Relaxed structures from a DFT study of Ga on As's site near the interface of Al2O3 on cation-terminated In0.5Ga0.5As(001)

They can include metastable forms and reference structures, such as a clean host or a free molecule. Learned potentials proposed many of the starting structures, and made any amorphous part.

A periodic cell (Al58As47Ga29H2In28O98), relaxed in r2SCAN:
262
Lattice="11.849 0 0 0 11.7451 0 0.4268 0.5867 31.418" pbc="T T T"
In 6.54 5.65 0.023
In 0.475 0.136 0.062
Ga 9.111 3.158 0.104
O 7.89 10.62 0.131
Ga 2.672 3.346 0.236
In 11.451 6.649 0.278
In 6.151 0.097 0.453
Ga 2.928 9.209 0.869
Ga 8.993 9.307 0.852
As 4.383 4.788 1.515
As 7.657 1.85 1.668
As 10.283 4.746 1.653
As 7.55 7.502 1.74
As 1.689 1.712 1.821
As 1.552 7.53 1.861
As 10.559 10.821 1.887
As 4.436 10.683 2.011
In 0.072 3.265 3.13
In 5.919 3.314 3.078
Ga 9.04 0.409 3.232
Ga 3.115 6.133 3.199
Ga 8.913 6.114 3.229
In 6.022 9.009 3.273
Ga 3.02 0.414 3.395
In 0.099 9.195 3.354
As 1.71 4.68 4.648
As 7.652 10.587 4.624
As 4.465 1.852 4.739
As 10.331 1.887 4.723
As 7.539 4.674 4.663
As 10.317 7.617 4.671
As 4.346 7.659 4.723
As 1.69 10.668 4.827
In 6.051 0.293 6.134
In 0.117 6.18 6.124
In 6.008 6.194 6.131
Ga 8.986 9.124 6.122
Ga 3.061 3.286 6.197
Ga 8.909 3.262 6.165
Ga 3.043 9.17 6.209
In 11.922 0.447 6.254
As 7.608 1.76 7.649
As 4.45 4.739 7.623
As 10.29 4.741 7.575
As 1.699 7.671 7.599
As 7.579 7.7 7.591
As 4.422 10.634 7.646
As 10.337 10.592 7.611
As 1.671 1.935 7.779
Ga 8.929 6.196 9.023
Ga 8.975 0.277 9.098
Ga 3.056 0.35 9.128
In 5.995 3.229 9.111
Ga 3.052 6.204 9.056
In 6.008 9.145 9.11
In 11.94 9.116 9.066
In 11.787 3.444 9.276
Ga 1.92 4.689 10.522
As 7.63 4.707 10.545
As 4.469 7.603 10.536
As 10.329 7.606 10.505
As 1.68 10.574 10.544
As 10.327 1.712 10.585
As 4.44 1.755 10.62
As 7.647 10.54 10.574
Ga 3.024 9.018 11.924
In 6.06 0.267 12.046
Ga 8.947 3.185 12.01
In 11.765 6.027 12.011
Ga 8.977 9.031 12.037
In 11.961 0.277 12.072
Ga 3.058 3.263 12.087
In 6.044 6.14 12.064
As 1.677 7.494 13.407
As 4.395 10.461 13.358
As 1.703 1.784 13.52
As 7.632 1.767 13.519
As 10.356 10.462 13.479
As 4.507 4.621 13.554
As 10.321 4.554 13.581
As 7.674 7.563 13.571
Ga 3.086 11.961 14.766
Ga 3.085 6.075 14.919
In 6.008 9.114 14.892
Ga 9.025 11.996 14.89
In 11.835 8.901 14.993
In 6.021 3.155 15.075
In 11.965 3.166 15.119
Ga 9.021 6.05 15.081
As 1.614 10.625 16.184
As 4.505 1.429 16.349
As 7.475 10.747 16.299
As 4.51 7.54 16.37
As 10.389 1.542 16.503
As 1.786 4.689 16.486
As 7.689 4.518 16.572
As 10.405 7.413 16.672
Ga 2.92 9.022 17.414
Ga 8.777 9.099 17.487
Ga 3.082 2.883 17.629
In 6.429 6.426 17.795
In 0.449 0.438 18.013
Ga 8.919 2.788 18.024
O 1.545 7.979 18.159
In 6.099 0.378 18.288
In 0.52 6.165 18.306
O 7.399 8.147 18.38
O 1.632 2.093 18.581
O 7.87 1.477 18.93
O 4.349 3.32 18.941
H 9.709 3.65 19.041
O 2.829 10.013 19.082
O 8.769 10.153 19.111
O 3.383 6.013 19.507
O 4.351 0.691 19.607
Al 1.372 8.973 19.586
Al 7.244 9.285 19.748
O 5.748 10.239 19.662
O 0.753 4.606 19.763
Al 4.594 4.829 19.782
O 6.083 5.825 19.79
O 11.521 9.324 19.827
O 11.684 11.75 19.952
Al 1.176 2.934 20.067
Al 10.213 10.632 20.122
Al 4.06 10.777 20.143
O 11.821 6.948 20.47
Al 4.4 2.237 20.578
Al 8.04 1.467 20.75
O 11.493 2.489 20.821
O 6.301 2.198 20.896
O 2.292 8.315 20.947
Al 3.125 6.807 20.993
O 9.603 0.481 21.112
O 2.626 2.92 21.086
Al 0.493 5.5 21.246
O 7.225 8.204 21.188
Al 11.035 8.33 21.333
O 4.779 4.018 21.371
Al 6.226 6.709 21.357
O 9.62 9.53 21.405
O 8.596 3.09 21.499
Al 11.455 0.833 21.628
O 3.222 10.612 21.797
Al 10.325 3.276 21.942
Al 6.737 3.684 21.906
O 7.372 11.92 21.921
O 2.156 5.654 21.991
O 4.579 6.928 21.982
O 4.334 1.194 22.177
O 10.992 4.899 22.23
O 1.278 0.914 22.386
Al 3.101 4.07 22.436
O 6.959 5.434 22.353
O 9.924 7.382 22.467
Al 8.524 8.548 22.491
O 0.365 9.045 22.52
Al 2.184 9.243 22.467
Al 6.014 1.083 22.614
Al 9.007 11.489 22.808
Al 2.902 12.098 22.821
O 10.89 11.435 23.026
O 11.04 2.314 23.253
O 6.55 2.694 23.358
Al 10.313 6.02 23.484
O 1.635 3.74 23.606
O 2.907 8.095 23.633
O 4.189 4.747 23.694
O 8.579 9.958 23.665
Al 1.069 2.052 23.791
Al 3.83 6.554 23.799
O 7.627 7.682 23.826
Al 11.833 10.218 23.815
O 8.863 1.164 23.951
Al 7.311 5.98 24.038
O 1.819 10.329 24.064
O 8.982 5.168 24.235
O 6.198 0.457 24.378
O 2.825 1.283 24.358
O 11.782 6.354 24.44
Al 7.357 1.776 24.605
Al 1.212 5.099 24.728
O 5.3 6.802 24.737
Al 10.34 1.675 24.901
Al 8.196 8.935 25.094
Al 2.427 8.977 25.097
O 12.118 1.444 25.235
Al 5.065 4.663 25.244
O 6.829 4.787 25.249
O 11.044 9.551 25.236
O 2.658 5.935 25.251
O 6.373 9.54 25.387
O 9.492 7.56 25.553
Al 8.563 4.139 25.713
Al 11.426 7.765 25.704
O 10.262 3.355 25.783
Al 3.719 1.465 25.883
Al 5.416 8.154 25.892
Al 6.099 11.221 25.855
O 4.652 3.032 25.966
O 7.854 2.519 26.071
O 1.268 8.311 26.213
O 3.75 8.754 26.22
O 9.771 0.495 26.274
O 1.059 4.3 26.312
O 4.595 11.804 26.54
O 8.608 9.698 26.692
Al 10.306 10.504 26.697
Al 0.763 1.048 26.845
O 4.557 5.364 26.912
Al 2.642 5.106 27.022
O 2.418 1.494 27.123
Al 11.441 3.666 27.092
O 11.16 6.569 27.056
Al 9.396 6.652 27.06
O 6.587 7.474 27.086
O 12.12 11.173 27.065
O 6.969 12.048 27.206
O 8.748 5.039 27.257
Al 8.481 1.272 27.369
Al 2.618 8.098 27.603
Al 4.883 3.665 27.738
O 11.571 2.07 27.872
O 1.937 6.453 27.985
Al 7.641 8.839 28.034
Al 5.617 6.336 28.136
O 3.128 3.812 28.211
O 10.832 9.457 28.213
O 4.179 7.564 28.419
O 6.063 9.717 28.438
Al 5.432 12.102 28.354
O 4.937 2.092 28.469
O 8.827 2.664 28.542
O 6.291 4.615 28.48
Al 12.126 6.211 28.457
O 8.878 7.467 28.469
Al 12.222 10.421 28.627
Al 8.036 4.22 28.726
O 11.762 4.499 28.687
O 1.97 9.525 28.696
Al 3.102 1.958 28.757
O 9.251 12.049 28.82
O 3.726 11.904 29.144
Al 10.567 1.422 29.23
Al 5.204 8.574 29.437
Al 10.001 8.482 29.463
O 8.441 9.504 29.524
O 6.202 7.124 29.748
O 11.447 7.195 29.685
O 11.761 11.781 29.723
Al 3.033 10.479 29.767
Al 8.086 11.164 29.791
O 6.53 12.031 29.833
O 1.739 2.143 29.918
Al 0.653 3.547 30.021
O 8.342 4.761 30.436
O 10.906 2.688 30.573
O 4.19 9.392 30.595
H 4.148 3.289 30.692
O 1.501 4.677 31.053
O 10.475 8.842 31.178
O 2.147 10.799 31.25

A periodic cell (Al58As47Ga29H2In28O98, charge +1, net moment 1 μB), relaxed in r2SCAN:
262
Lattice="11.849 0 0 0 11.7451 0 0.4268 0.5867 31.418" pbc="T T T"
In 0.479 0.132 0.047
In 6.55 5.641 0.013
Ga 9.122 3.153 0.098
O 7.897 10.616 0.129
Ga 2.674 3.333 0.224
In 11.463 6.644 0.27
In 6.16 0.095 0.447
Ga 9.001 9.303 0.842
Ga 2.937 9.205 0.863
As 4.399 4.773 1.514
As 7.671 1.842 1.667
As 10.295 4.741 1.65
As 7.564 7.492 1.738
As 1.699 1.699 1.817
As 1.566 7.521 1.855
As 10.569 10.814 1.885
As 4.448 10.677 2.009
In 0.083 3.258 3.114
In 5.941 3.308 3.073
Ga 9.048 0.4 3.225
Ga 3.134 6.125 3.185
Ga 8.928 6.106 3.223
In 6.035 9.002 3.26
In 0.11 9.182 3.339
Ga 3.033 0.407 3.387
As 1.722 4.674 4.634
As 7.663 10.576 4.622
As 4.478 1.849 4.732
As 10.341 1.883 4.716
As 7.565 4.664 4.672
As 10.332 7.608 4.673
As 4.364 7.65 4.717
As 1.707 10.647 4.819
In 6.062 0.287 6.119
In 0.142 6.173 6.114
In 6.029 6.191 6.119
Ga 8.996 9.113 6.116
In 11.918 0.415 6.219
Ga 3.078 3.291 6.176
Ga 8.938 3.253 6.173
Ga 3.061 9.153 6.202
As 7.616 1.753 7.646
As 4.46 4.743 7.613
As 10.333 4.74 7.598
As 1.712 7.66 7.607
As 7.603 7.683 7.594
As 4.439 10.622 7.635
As 10.342 10.583 7.61
As 1.693 1.897 7.733
Ga 8.951 6.188 9.037
Ga 3.054 0.324 9.104
Ga 8.971 0.263 9.089
In 6.011 3.241 9.091
Ga 3.094 6.215 9.067
In 6.024 9.137 9.093
In 11.946 9.109 9.062
In 11.802 3.311 9.234
Ga 1.888 4.706 10.49
As 7.631 4.713 10.544
As 4.479 7.627 10.542
As 10.344 7.607 10.519
As 1.673 10.577 10.541
As 10.306 1.694 10.603
As 4.417 1.774 10.583
As 7.636 10.545 10.572
Ga 3.022 9.038 11.924
In 6.052 0.287 12.049
Ga 8.946 3.207 12.011
In 11.942 0.252 12.078
Ga 3.037 3.18 12.115
In 11.785 6.083 12.089
In 6.045 6.152 12.056
Ga 8.966 9.038 12.053
As 1.681 7.55 13.445
As 4.387 10.486 13.354
As 1.652 1.775 13.539
As 7.619 1.794 13.511
As 4.447 4.65 13.507
As 10.33 10.47 13.499
As 10.313 4.574 13.588
As 7.657 7.573 13.575
Ga 3.082 11.97 14.781
Ga 3.066 6.097 14.94
In 5.998 9.135 14.897
Ga 9.002 12.018 14.905
In 11.811 8.928 15.031
In 5.981 3.17 15.052
In 11.94 3.194 15.15
Ga 9.003 6.069 15.095
As 1.603 10.646 16.195
As 4.494 1.447 16.346
As 7.46 10.762 16.307
As 4.504 7.557 16.371
As 10.373 1.556 16.513
As 1.776 4.705 16.499
As 7.649 4.535 16.552
As 10.39 7.42 16.688
Ga 2.912 9.036 17.419
Ga 8.767 9.114 17.498
Ga 3.073 2.895 17.64
In 6.416 6.443 17.807
In 0.437 0.451 18.032
Ga 8.893 2.802 18.025
O 1.533 7.997 18.155
In 6.093 0.387 18.309
In 0.523 6.179 18.337
O 7.387 8.164 18.384
O 1.621 2.106 18.581
O 7.865 1.483 18.931
O 4.347 3.328 18.938
H 9.666 3.702 19.021
O 2.826 10.024 19.081
O 8.763 10.168 19.113
O 3.376 6.019 19.505
O 4.341 0.7 19.597
Al 1.366 8.987 19.59
O 5.746 10.255 19.665
O 0.75 4.61 19.771
Al 4.587 4.835 19.787
O 6.077 5.831 19.79
Al 7.241 9.297 19.762
O 11.513 9.329 19.825
O 11.682 11.755 19.961
Al 1.169 2.938 20.076
Al 10.208 10.64 20.131
Al 4.055 10.786 20.148
O 11.816 6.948 20.466
Al 4.397 2.242 20.584
Al 8.036 1.469 20.758
O 11.481 2.495 20.815
O 6.297 2.2 20.893
O 2.288 8.318 20.943
Al 3.121 6.81 20.995
O 9.598 0.484 21.115
O 2.624 2.922 21.086
O 7.218 8.208 21.191
Al 0.487 5.503 21.257
Al 11.028 8.333 21.333
O 4.775 4.02 21.371
Al 6.223 6.712 21.363
O 9.611 9.53 21.402
O 8.591 3.093 21.498
Al 11.446 0.846 21.646
O 3.217 10.611 21.794
Al 10.319 3.281 21.944
Al 6.733 3.685 21.909
O 7.366 11.919 21.921
O 2.152 5.656 21.991
O 4.575 6.927 21.981
O 4.33 1.186 22.172
O 10.986 4.902 22.236
O 1.277 0.918 22.387
Al 3.096 4.073 22.439
O 6.954 5.434 22.355
O 9.923 7.384 22.466
Al 8.521 8.548 22.495
O 0.362 9.047 22.515
Al 2.181 9.242 22.467
Al 6.009 1.079 22.62
Al 9.002 11.49 22.814
Al 2.898 12.093 22.824
O 10.885 11.433 23.029
O 11.037 2.303 23.241
O 6.543 2.691 23.358
Al 10.307 6.026 23.493
O 1.63 3.742 23.605
O 2.906 8.094 23.632
O 4.187 4.745 23.695
O 8.577 9.958 23.667
Al 1.075 2.052 23.794
Al 3.831 6.553 23.804
O 7.628 7.682 23.827
Al 11.831 10.217 23.815
O 8.857 1.168 23.951
Al 7.299 5.982 24.043
O 1.82 10.33 24.06
O 8.976 5.169 24.235
O 6.194 0.455 24.381
O 2.826 1.283 24.358
O 11.783 6.356 24.439
Al 7.351 1.777 24.61
Al 1.211 5.102 24.73
O 5.308 6.8 24.732
Al 10.338 1.671 24.899
Al 8.198 8.933 25.097
Al 2.43 8.978 25.096
O 12.117 1.445 25.233
Al 5.065 4.649 25.244
O 6.826 4.779 25.25
O 11.046 9.549 25.236
O 2.66 5.935 25.252
O 6.377 9.537 25.389
O 9.495 7.556 25.55
Al 8.562 4.136 25.71
Al 11.43 7.765 25.704
O 10.262 3.352 25.777
Al 3.719 1.459 25.884
Al 5.42 8.151 25.891
Al 6.099 11.216 25.857
O 4.654 3.023 25.967
O 7.853 2.517 26.077
O 1.271 8.311 26.213
O 3.754 8.75 26.217
O 9.772 0.492 26.27
O 1.061 4.299 26.311
O 4.595 11.798 26.543
O 8.613 9.693 26.695
Al 10.308 10.501 26.698
Al 0.763 1.046 26.843
O 4.56 5.357 26.91
Al 2.645 5.103 27.023
O 2.418 1.488 27.124
Al 11.441 3.665 27.088
Al 9.399 6.647 27.057
O 11.163 6.566 27.054
O 6.592 7.469 27.085
O 12.119 11.171 27.063
O 6.969 12.044 27.206
O 8.753 5.033 27.257
Al 8.483 1.265 27.366
Al 2.622 8.094 27.6
Al 4.886 3.66 27.738
O 11.574 2.07 27.872
O 1.942 6.45 27.985
Al 7.647 8.832 28.036
Al 5.621 6.329 28.132
O 3.13 3.807 28.212
O 10.836 9.452 28.213
O 4.185 7.56 28.416
O 6.074 9.713 28.444
Al 5.434 12.099 28.353
O 4.94 2.088 28.472
O 8.843 2.655 28.547
O 6.297 4.609 28.48
Al 12.13 6.207 28.451
O 8.883 7.459 28.47
Al 12.224 10.419 28.624
Al 8.043 4.211 28.722
O 11.764 4.497 28.685
O 1.972 9.522 28.695
Al 3.106 1.952 28.754
O 9.252 12.038 28.814
O 3.729 11.901 29.147
Al 10.557 1.426 29.222
Al 5.208 8.568 29.436
Al 10.008 8.475 29.461
O 8.447 9.493 29.531
O 6.205 7.117 29.748
O 11.452 7.187 29.684
O 11.759 11.782 29.72
Al 3.037 10.474 29.763
Al 8.088 11.154 29.785
O 6.535 12.028 29.833
O 1.748 2.143 29.924
Al 0.656 3.544 30.014
O 8.349 4.752 30.436
O 10.911 2.685 30.575
O 4.195 9.387 30.594
H 4.164 3.291 30.689
O 1.503 4.67 31.058
O 10.486 8.836 31.178
O 2.152 10.794 31.251

A periodic cell (Al58As47Ga29H2In28O98, charge +3, net moment 1 μB), relaxed in r2SCAN:
262
Lattice="11.849 0 0 0 11.7451 0 0.4268 0.5867 31.418" pbc="T T T"
In 0.472 0.14 0.018
Ga 9.114 3.154 0.087
O 7.883 10.623 0.13
Ga 2.648 3.326 0.194
In 11.466 6.63 0.264
In 6.147 0.094 0.447
Ga 2.921 9.2 0.848
Ga 8.986 9.302 0.82
As 4.396 4.751 1.506
As 7.668 1.838 1.667
As 10.282 4.736 1.652
As 7.552 7.48 1.727
As 1.697 1.683 1.812
As 1.565 7.509 1.853
As 10.562 10.809 1.879
As 4.44 10.656 2.008
In 0.071 3.242 3.086
In 5.939 3.296 3.06
Ga 9.041 0.394 3.211
Ga 3.134 6.105 3.161
Ga 8.913 6.102 3.214
In 6.028 8.983 3.249
In 0.104 9.171 3.317
Ga 3.034 0.387 3.375
As 1.722 4.649 4.603
As 7.662 10.554 4.608
As 4.48 1.831 4.719
As 10.342 1.871 4.704
As 7.557 4.649 4.68
As 4.357 7.619 4.715
As 10.32 7.601 4.659
As 1.704 10.624 4.814
In 6.067 0.267 6.095
Ga 3.067 3.263 6.137
In 0.146 6.149 6.058
In 6.021 6.18 6.125
Ga 8.993 9.101 6.104
In 11.899 0.384 6.193
Ga 8.944 3.235 6.161
Ga 3.067 9.129 6.185
As 7.622 1.733 7.624
As 4.434 4.689 7.614
As 10.358 4.74 7.574
As 1.679 7.635 7.582
As 7.613 7.653 7.587
As 4.445 10.59 7.61
As 10.337 10.566 7.602
As 1.721 1.85 7.701
Ga 3.104 6.229 9.001
Ga 8.98 6.172 9.027
Ga 3.064 0.271 9.088
Ga 8.972 0.252 9.074
In 6.028 3.208 9.083
In 11.799 3.212 9.126
In 6.031 9.116 9.065
In 11.926 9.086 9.056
Ga 1.906 4.673 10.509
As 7.662 4.686 10.5
As 4.455 7.596 10.511
As 10.336 7.596 10.527
As 1.673 10.541 10.515
As 7.624 10.541 10.546
As 4.43 1.724 10.559
As 10.322 1.687 10.599
Ga 3.012 9.01 11.914
Ga 8.964 3.209 12.005
In 6.088 6.143 11.978
Ga 8.941 9.043 12.046
In 6.071 0.257 12.073
Ga 3.075 3.071 12.117
In 11.806 6.098 12.099
In 11.95 11.955 12.055
As 4.375 10.457 13.333
As 4.501 4.615 13.389
As 1.636 1.731 13.536
As 7.636 1.791 13.499
As 1.682 7.554 13.456
As 7.608 7.588 13.537
As 10.312 10.474 13.471
As 10.302 4.594 13.578
Ga 3.176 6.09 14.832
Ga 3.056 11.885 14.801
In 5.966 9.122 14.925
Ga 9.001 12.003 14.922
In 5.992 3.151 15.048
In 11.717 8.897 15.045
In 11.823 3.092 15.133
Ga 8.999 6.153 15.086
As 2.005 4.412 16.205
As 1.568 10.558 16.199
As 4.576 1.325 16.295
As 7.444 10.754 16.305
As 4.46 7.533 16.395
As 7.668 4.54 16.511
As 10.389 1.458 16.585
As 10.375 7.401 16.711
Ga 2.875 9.022 17.544
Ga 8.777 9.108 17.496
Ga 3.18 2.684 17.652
In 6.459 6.451 17.78
Ga 8.912 2.788 18.029
In 0.554 12.071 18.124
O 1.494 7.848 18.194
In 1.617 5.785 18.251
In 6.148 0.352 18.362
O 7.378 8.18 18.39
O 1.642 2.095 18.591
O 7.874 1.497 18.948
O 4.35 3.363 18.923
H 9.65 3.736 19
O 3.024 10.078 18.983
O 8.738 10.194 19.107
O 3.358 6.024 19.521
O 4.376 0.757 19.59
Al 0.923 8.41 19.739
O 5.817 10.334 19.707
O 0.797 4.648 19.791
Al 4.625 4.836 19.799
O 6.055 5.883 19.773
Al 7.257 9.316 19.773
O 11.281 9.281 19.82
O 11.68 11.724 20.012
Al 1.187 2.94 20.094
Al 10.142 10.696 20.147
Al 4.086 10.82 20.134
Al 4.424 2.263 20.614
O 11.901 7.107 20.664
Al 8.036 1.505 20.78
O 11.486 2.528 20.802
O 6.31 2.25 20.903
O 2.302 8.363 20.872
O 9.599 0.545 21.117
O 2.643 2.942 21.088
Al 3.142 6.87 21.051
O 7.211 8.235 21.205
Al 0.487 5.556 21.272
O 4.774 4.056 21.377
Al 6.241 6.733 21.363
O 8.594 3.136 21.506
Al 10.896 8.444 21.462
O 9.509 9.679 21.505
Al 11.439 0.879 21.667
O 3.236 10.651 21.779
Al 10.322 3.32 21.937
Al 6.773 3.707 21.937
O 7.365 11.95 21.93
O 2.17 5.682 21.98
O 4.601 6.95 21.975
O 4.339 1.216 22.183
O 10.955 4.965 22.2
O 1.277 0.951 22.387
Al 3.096 4.094 22.449
O 6.96 5.463 22.362
Al 2.171 9.302 22.406
O 9.837 7.451 22.503
O 0.342 9.155 22.495
Al 6.011 1.096 22.648
Al 8.426 8.62 22.561
Al 8.996 11.491 22.82
Al 2.898 12.115 22.827
O 10.873 11.491 23.066
O 11.041 2.343 23.23
O 6.544 2.715 23.376
Al 10.274 6.067 23.491
O 1.615 3.782 23.593
O 2.877 8.112 23.575
O 4.179 4.766 23.706
O 8.526 10.008 23.742
Al 1.079 2.085 23.797
Al 3.808 6.573 23.839
Al 11.85 10.293 23.842
O 8.85 1.199 23.945
O 7.578 7.721 23.872
O 1.84 10.374 24.043
Al 7.267 6.016 24.066
O 8.956 5.205 24.24
O 6.186 0.479 24.398
O 2.822 1.321 24.356
O 11.763 6.393 24.416
Al 7.352 1.795 24.627
Al 1.189 5.137 24.728
O 5.296 6.822 24.739
Al 10.334 1.687 24.884
Al 2.425 8.995 25.057
Al 8.174 8.96 25.15
O 12.112 1.465 25.227
Al 5.062 4.641 25.247
O 2.638 5.974 25.245
O 11.041 9.584 25.232
O 6.817 4.794 25.259
O 6.363 9.563 25.43
O 9.483 7.589 25.56
Al 8.559 4.156 25.707
Al 11.417 7.802 25.699
O 10.257 3.371 25.763
Al 3.706 1.473 25.889
Al 5.413 8.168 25.903
Al 6.084 11.241 25.872
O 4.648 3.029 25.977
O 7.846 2.539 26.095
O 1.266 8.339 26.184
O 3.742 8.768 26.185
O 9.763 0.513 26.267
O 1.053 4.325 26.305
O 4.58 11.819 26.561
O 8.609 9.713 26.736
Al 10.298 10.524 26.705
Al 0.749 1.069 26.842
O 4.548 5.366 26.904
Al 2.636 5.123 27.021
O 11.162 6.591 27.042
O 2.405 1.507 27.128
Al 11.43 3.687 27.078
Al 9.396 6.664 27.059
O 6.6 7.48 27.087
O 12.104 11.195 27.062
O 6.953 12.068 27.22
O 8.76 5.043 27.257
Al 8.475 1.275 27.363
Al 2.614 8.121 27.571
Al 4.875 3.676 27.743
O 11.568 2.097 27.874
O 1.939 6.478 27.974
Al 5.618 6.338 28.118
Al 7.653 8.834 28.063
O 3.116 3.828 28.217
O 10.839 9.46 28.217
Al 12.129 6.229 28.437
O 4.188 7.588 28.381
Al 5.421 12.131 28.362
O 4.926 2.114 28.493
O 6.298 4.619 28.471
O 8.885 7.46 28.485
O 6.095 9.719 28.482
O 8.865 2.661 28.558
Al 12.219 10.438 28.618
Al 8.044 4.216 28.711
O 11.756 4.521 28.678
O 1.968 9.543 28.679
Al 3.093 1.97 28.755
O 9.236 12.039 28.809
Al 10.521 1.458 29.206
O 3.718 11.922 29.16
Al 5.199 8.572 29.434
Al 10.017 8.48 29.466
O 8.46 9.492 29.563
O 6.179 7.11 29.75
O 11.457 7.195 29.684
O 11.742 11.804 29.713
Al 3.029 10.484 29.753
Al 8.069 11.154 29.777
O 6.523 12.046 29.841
O 1.745 2.168 29.938
Al 0.637 3.561 30.001
O 8.338 4.749 30.436
O 10.901 2.7 30.577
O 4.177 9.386 30.589
H 4.163 3.305 30.681
O 1.477 4.679 31.069
O 10.49 8.824 31.195
O 2.138 10.793 31.246
In 6.969 6.214 31.41
